First-principles data

With DFT (r2SCAN), we obtain for orthorhombic Ag2Sr (Imma) a formation energy of -0.29 eV atom⁻¹. With DFT (r2SCAN), we obtain for tetragonal ZnPd2Li3Ge2 (P-4m2) a formation energy of -0.49 eV atom⁻¹. With r2SCAN+rVV10, we obtain for KBa2NbS4F2 (P-1) a formation energy of -2.38 eV atom⁻¹. With r2SCAN+rVV10, we obtain for Pb2O(CO3) (C2/m) a formation energy of -1.42 eV atom⁻¹. In the lab, Pb2O(CO3) (P212121) shows a formation enthalpy of -920.5 kJ/mol, or -1.363 eV/atom (298 K). Calculations on monoclinic SnGeS3 (Cc) with r2SCAN+rVV10 yield a formation energy of -0.42 eV atom⁻¹. With DFT (r2SCAN), we obtain for hexagonal Pt2TmB (P6222) a formation energy of -1.13 eV atom⁻¹. Calculations on orthorhombic Au2Sr (Imma) with r2SCAN+rVV10 yield a formation energy of -0.76 eV atom⁻¹. Calculations on cubic Cu9P4 (Pm-3m) with DFT (r2SCAN) yield a formation energy of -0.07 eV atom⁻¹. With DFT (r2SCAN), we obtain for Mg4ScO4N (I4/mmm) a formation energy of -2.77 eV atom⁻¹. With DFT (PBEsol), we obtain for hexagonal NbSnS2 (P-6m2) a formation energy of -0.97 eV atom⁻¹. With r2SCAN+rVV10, we obtain for monoclinic Cs3BAs2 (C2/c) a formation energy of -0.56 eV atom⁻¹. With DFT (r2SCAN), we obtain for C14 Laves phase Cd2Yb a formation energy of -0.36 eV atom⁻¹. With DFT (r2SCAN), we obtain for orthorhombic LuLiO2 (Pnma) a formation energy of -3.17 eV atom⁻¹. With optB86b-vdW, we obtain for trigonal Ti2PNCl2 (P-3m1) a formation energy of -1.57 eV atom⁻¹. Calculations on Hg4In7 (P4/mmm) with DFT (r2SCAN) yield a formation energy of 0.02 eV atom⁻¹. Calculations on rhombohedral sodium azide (NaN3) (R-3m) with DFT (r2SCAN) yield a formation energy of -0.14 eV atom⁻¹. Experimentally, NaN3 (R-3m) has a formation enthalpy of 0.0553 eV/atom. With r2SCAN+U, we obtain for monoclinic Co2LiO4 (P2/m) a formation energy of -1.36 eV atom⁻¹. Calculations on Zr2O (P-3m1) with DFT (r2SCAN) yield a formation energy of -1.92 eV atom⁻¹. Calculations on trigonal Zr2HfB4Cl2 (P-3m1) with optB86b-vdW yield a formation energy of -1.33 eV atom⁻¹. Calculations on Nd2TiO2Se3 (C2221) with DFT (r2SCAN) yield a formation energy of -2.60 eV atom⁻¹. Calculations on monoclinic SrGeSeS (P21) with r2SCAN+rVV10 yield a formation energy of -1.36 eV atom⁻¹. Calculations on LiNb2Pd2 (I4/mmm) with DFT (r2SCAN) yield a formation energy of -0.31 eV atom⁻¹. With r2SCAN+rVV10, we obtain for LiAlGeSe4 (I-4) a formation energy of -0.80 eV atom⁻¹. With DFT (r2SCAN), we obtain for monoclinic NiSbAs (Cc) a formation energy of -0.09 eV atom⁻¹.